cubic perovskite PaBaO$_{3}$ / r2SCAN / V/N: 18.1 Å3/atom
MnCrGa2 (Fm-3m) / PBE / ΔH$_{f}$: 0.02 eV per atom
CoF (cobalt(I) fluoride) (No. 225), under 10 GPa pressure / LDA / V/N: 9.8 Å3/atom
rubidium thallium scandium chloride Rb$_{2}$TlScCl$_{6}$ (No. 225) / PET-OMAD-S (machine-learned potential) / V/N: 32.2 Å3/atom